First-principles data

tetragonal NdInOSe$_2$ (P4/nmm), at 3 GPa | PBEsol+SOC | magnetic moment per atom 0.57 μB/atom
RbY2TlS4 (P-6m2) | HSE06 | lowest Γ-point phonon frequency excluding acoustic modes (imaginary reported as negative) 37.96 1/cm
In4AlPAs4 (Imm2), +3% uniaxial strain along [100], other dimensions held | HSEsol | computed energy band gap 0.76 eV
tetragonal MgZnSn$_2$As$_4$ (I-4), (100) biaxial strain, ε$_∥$ = +2%, ε$_⊥$ = 0 | PET-OMat-S (machine-learned potential) | lowest Γ-point phonon frequency excluding acoustic modes (imaginary reported as negative) 60.97 1/cm